DFT results

Al₃Ni₂ (P3̄m1, #164), neutral nickel monovacancy, μ_Ni taken from the elemental phase; r²SCAN (remark: not checked against measurements); formation energy 2.14 eV
CaCu2Si2 (I4/mmm), (101) top surface, current in that plane and perpendicular to [010], single crystal with fully diffuse surfaces; r2SCAN + a Boltzmann size-effect model (remark: not checked against measurements; its bulk resistivity comes from a calculation that missed its lab check); square-wire resistivity at 295 K (5 nm wide) 25.4 μΩ cm; square-wire resistivity at 295 K (10 nm wide) 16.4 μΩ cm; square-wire resistivity at 295 K (20 nm wide) 11.7 μΩ cm
bare TiN(100) vs. a-SiO₂, σ(OH) = 4.1 nm⁻², initial uptake of tricarbonyl(cycloheptatriene)molybdenum after the inhibitor butylphosphonic acid (100 Pa; a layer with a one-molecule gap in each cell wherever it stays), p_precursor = 10 Pa; transition-state theory on rev-vdW-DF2//r2SCAN+rVV10 (no better than guessing on published processes) (remark: this method missed its lab check on sticking probabilities; first steps on ideal surfaces, not a film's selectivity; one patch of a glass that a learned potential made; the slab has a lower form; this approach missed its lab check on selectivity; uptake on SiO2 may be too high; uptake on TiN(100) is rough); log10 of the uptake rate on TiN(100) over that on SiO2 (150 °C) -33.4; log10 of the uptake rate on TiN(100) over that on SiO2 (250 °C) -27.5; log10 of the uptake rate on TiN(100) over that on SiO2 (350 °C) -23.4
second transition state in the aqueous cleavage of the Si-O bond of Si(OSiH3)2(CH3)-OSiH3 (a cluster model of a low-k organosilicate) by H2O2 (keeping its O-O bond), 3 further explicit waters, etchant at 1 mol/L, associative path; at this point: Si-O breaks and 2 H transfers; ωB97M-V/SMD//B3LYP-D4; Si-O Wiberg bond order (bond to the leaving group) 0.47; intrinsic atomic orbital charge on the central Si 1.73 e; intrinsic atomic orbital charge on the leaving O -0.99 e